- Si monovacancy near the SiO2/Si(001) interface (model 3), Si region, 2.1 Å from interface no. 1, 4 Si in the site's first coordination shell, εF at the Si valence band top, atoms exchanged with elemental Si: HSE (remark: one site in one model; the defect moves or rebonds away from this site; includes a wider rearrangement of the stack; its rebonding leaves an atom further out short of a bond; not checked against measurements) formation energy of the defect with charge q = +2 1.68 eV, formation energy of the defect with charge q = +1 1.57 eV, formation energy of the defect with charge q = 0 2.04 eV, formation energy of the defect with charge q = -1 2.77 eV
- protonolysis reaction WCl5 + CH3C(O)OH → W(CH3C(O)O)Cl4 + HCl in the gas phase: ωB97M-V//ωB97X-D3(BJ) (remark: this method missed its lab check on activation energies; part of the path wasn't followed, so the barrier may be higher; strong spin-orbit coupling is left out) activation enthalpy at 298 K relative to the separated reactants on the doublet surface -12.4 kJ/mol
- conversion of Zn(C2H5)* + H* to Zn* + C2H6* over the platinum (111) surface: RPBE//rev-vdW-DF2 Ea relative to separately adsorbed reactants 1.05 eV
- amorphous In-Ga-Zn oxide (In:Ga:Zn = 1:4:1), O atom (bonded to 1 In and 2 Ga; to 2 In and 2 Ga without the defect; 2.57 Å from the defect) at an O vacancy with one H 2.5 Å away (charge +1; as H on metal; the missing O was bonded to 3 Ga; the metals nearest to the vacant site are Ga at 1.8 Å, Ga at 2.2 Å, Ga at 2.3 Å, Zn at 2.8 Å and Ga at 3.1 Å): r²SCAN (remark: not checked against measurements; a learned potential made the glass; without the cell's charged background, about 0.2 eV higher per unit of positive charge; with the core hole its sign may differ) initial-state O 1s core-level binding energy shift relative to the O average in the defect-free film 0.57 eV, initial-state chemical shift of the O 1s XPS binding energy from the same atom's defect-free value 0.11 eV